Rb2Hg3Se4 in P-1
functional: G0W0@r2SCAN (with r2SCAN's spin-orbit coupling added)
calculated E_g^dir (G0W0+SOC): 2.16 eV
calculated energy of the minimum direct gap above E_g in G₀W₀ with SO coupling: 0.00 eV

AcNbO4 in I41/a
functional: G0W0@r2SCAN (with r2SCAN's spin-orbit coupling added)
calculated E_g^dir (G0W0+SOC): 6.70 eV
calculated energy of the minimum direct gap above E_g in G₀W₀ with SO coupling: 0.04 eV

Tl3PO4 in P63, no. 173
functional: G0W0@r2SCAN (with r2SCAN's spin-orbit coupling added)
calculated E_g^dir (G0W0+SOC): 4.30 eV
calculated energy of the minimum direct gap above E_g in G₀W₀ with SO coupling: 0.34 eV

Li3As in P63/mmc, no. 194
functional: G0W0@r2SCAN (with r2SCAN's spin-orbit coupling added)
calculated E_g^dir (G0W0+SOC): 2.92 eV
calculated energy of the minimum direct gap above E_g in G₀W₀ with SO coupling: 1.24 eV

KTlO2 in R-3m, no. 166
functional: G0W0@r2SCAN (with r2SCAN's spin-orbit coupling added)
calculated E_g^dir (G0W0+SOC): 2.31 eV
calculated energy of the minimum direct gap above E_g in G₀W₀ with SO coupling: 0.13 eV

K4HgAs2 in R-3m, no. 166
functional: G0W0@r2SCAN (with r2SCAN's spin-orbit coupling added)
calculated E_g^dir (G0W0+SOC): 1.87 eV
calculated energy of the minimum direct gap above E_g in G₀W₀ with SO coupling: 0.00 eV

K2Na3IO6 in C2/m, no. 12
functional: G0W0@r2SCAN (with r2SCAN's spin-orbit coupling added)
calculated E_g^dir (G0W0+SOC): 5.51 eV
calculated energy of the minimum direct gap above E_g in G₀W₀ with SO coupling: 0.24 eV

BaGaGeH in P3m1, no. 156
functional: G0W0@r2SCAN (with r2SCAN's spin-orbit coupling added)
calculated E_g^dir (G0W0+SOC): 1.14 eV

InNbF6 in R-3, no. 148
functional: G0W0@r2SCAN (with r2SCAN's spin-orbit coupling added)
calculated E_g^dir (G0W0+SOC): 5.63 eV
calculated energy of the minimum direct gap above E_g in G₀W₀ with SO coupling: 0.00 eV

CsAgO2 in Cmcm, no. 63
functional: G0W0@r2SCAN (with r2SCAN's spin-orbit coupling added)
calculated E_g^dir (G0W0+SOC): 3.60 eV
calculated energy of the minimum direct gap above E_g in G₀W₀ with SO coupling: 0.22 eV

thortveitite-type Cd2As2O7 in C2/m, no. 12
functional: G0W0@r2SCAN (with r2SCAN's spin-orbit coupling added)
calculated E_g^dir (G0W0+SOC): 4.94 eV
calculated energy of the minimum direct gap above E_g in G₀W₀ with SO coupling: 0.51 eV

Sr2BiScO6 in R-3, no. 148
functional: G0W0@r2SCAN (with r2SCAN's spin-orbit coupling added)
calculated E_g^dir (G0W0+SOC): 4.37 eV
calculated energy of the minimum direct gap above E_g in G₀W₀ with SO coupling: 0.00 eV

Ag2ZrTeO6 in R-3, no. 148
functional: G0W0@r2SCAN (with r2SCAN's spin-orbit coupling added)
calculated E_g^dir (G0W0+SOC): 3.71 eV
calculated energy of the minimum direct gap above E_g in G₀W₀ with SO coupling: 0.08 eV

ilmenite-type CaPbO3
functional: G0W0@r2SCAN (with r2SCAN's spin-orbit coupling added)
calculated E_g^dir (G0W0+SOC): 3.34 eV
calculated energy of the minimum direct gap above E_g in G₀W₀ with SO coupling: 0.23 eV

Mg2ScSbO6 in R3, no. 146
functional: G0W0@r2SCAN (with r2SCAN's spin-orbit coupling added)
calculated E_g^dir (G0W0+SOC): 6.39 eV
calculated energy of the minimum direct gap above E_g in G₀W₀ with SO coupling: 0.03 eV

NaSrSbF6 in P3, no. 143
functional: G0W0@r2SCAN (with r2SCAN's spin-orbit coupling added)
calculated E_g^dir (G0W0+SOC): 8.10 eV
calculated energy of the minimum direct gap above E_g in G₀W₀ with SO coupling: 0.41 eV

hexagonal Na3Sb in P63/mmc, no. 194
functional: G0W0@r2SCAN (with r2SCAN's spin-orbit coupling added)
calculated E_g^dir (G0W0+SOC): 1.33 eV
calculated energy of the minimum direct gap above E_g in G₀W₀ with SO coupling: 0.00 eV

anti-Ruddlesden–Popper Ba4As2O in I4/mmm, no. 139
functional: G0W0@r2SCAN (with r2SCAN's spin-orbit coupling added)
calculated E_g^dir (G0W0+SOC): 1.54 eV
calculated energy of the minimum direct gap above E_g in G₀W₀ with SO coupling: 0.00 eV

CsInSbBr7 in Cm, no. 8
functional: G0W0@r2SCAN (with r2SCAN's spin-orbit coupling added)
calculated E_g^dir (G0W0+SOC): 4.59 eV
calculated energy of the minimum direct gap above E_g in G₀W₀ with SO coupling: 0.36 eV

Bi2O2S in Pnnm, no. 58
functional: G0W0@r2SCAN (with r2SCAN's spin-orbit coupling added)
calculated E_g^dir (G0W0+SOC): 1.76 eV
calculated energy of the minimum direct gap above E_g in G₀W₀ with SO coupling: 0.39 eV

2H-AlN
functional: G0W0@r2SCAN (without spin-orbit coupling, for such light atoms)
calculated E_g^dir (G0W0+SOC): 6.36 eV
calculated energy of the minimum direct gap above E_g in G₀W₀ with SO coupling: 0.00 eV

demicheleite-(Cl) (BiSCl) in Pnma
functional: G0W0@r2SCAN (with r2SCAN's spin-orbit coupling added)
calculated E_g^dir (G0W0+SOC): 2.25 eV
calculated energy of the minimum direct gap above E_g in G₀W₀ with SO coupling: 0.09 eV

tychite (Na6Mg2(CO3)4(SO4))
functional: G0W0@r2SCAN
calculated E_g^dir (G0W0+SOC): 8.57 eV
calculated energy of the minimum direct gap above E_g in G₀W₀ with SO coupling: 0.00 eV

CsIn3 in I-4m2, no. 119
functional: G0W0@r2SCAN (with r2SCAN's spin-orbit coupling added)
calculated E_g^dir (G0W0+SOC): 0.41 eV
calculated energy of the minimum direct gap above E_g in G₀W₀ with SO coupling: 0.16 eV

calcite-type GaBO3
functional: G0W0@r2SCAN (with r2SCAN's spin-orbit coupling added)
calculated E_g^dir (G0W0+SOC): 7.26 eV
calculated energy of the minimum direct gap above E_g in G₀W₀ with SO coupling: 0.00 eV

rhombohedral perovskite RbGeBr3
functional: G0W0@r2SCAN (with r2SCAN's spin-orbit coupling added)
calculated E_g^dir (G0W0+SOC): 2.69 eV
calculated energy of the minimum direct gap above E_g in G₀W₀ with SO coupling: 0.00 eV

CaZn2AsP in P2/m, no. 10
functional: G0W0@r2SCAN (with r2SCAN's spin-orbit coupling added)
calculated E_g^dir (G0W0+SOC): 1.59 eV
calculated energy of the minimum direct gap above E_g in G₀W₀ with SO coupling: 0.07 eV

RbICl2 in R-3m
functional: G0W0@r2SCAN (with r2SCAN's spin-orbit coupling added)
calculated E_g^dir (G0W0+SOC): 4.90 eV
calculated energy of the minimum direct gap above E_g in G₀W₀ with SO coupling: 0.41 eV

HgReO4 in P21/c, no. 14
functional: G0W0@r2SCAN (with r2SCAN's spin-orbit coupling added)
calculated E_g^dir (G0W0+SOC): 4.54 eV
calculated energy of the minimum direct gap above E_g in G₀W₀ with SO coupling: 0.00 eV

KCaI3 in R3c, no. 161
functional: G0W0@r2SCAN (with r2SCAN's spin-orbit coupling added)
calculated E_g^dir (G0W0+SOC): 6.27 eV
calculated energy of the minimum direct gap above E_g in G₀W₀ with SO coupling: 0.00 eV

ScTeI in F-43m, no. 216
functional: G0W0@r2SCAN (with r2SCAN's spin-orbit coupling added)
calculated E_g^dir (G0W0+SOC): 2.08 eV
calculated energy of the minimum direct gap above E_g in G₀W₀ with SO coupling: 0.00 eV

Ta2NbN3S3 in Pmmn
functional: G0W0@r2SCAN (with r2SCAN's spin-orbit coupling added)
calculated E_g^dir (G0W0+SOC): 1.34 eV
calculated energy of the minimum direct gap above E_g in G₀W₀ with SO coupling: 0.00 eV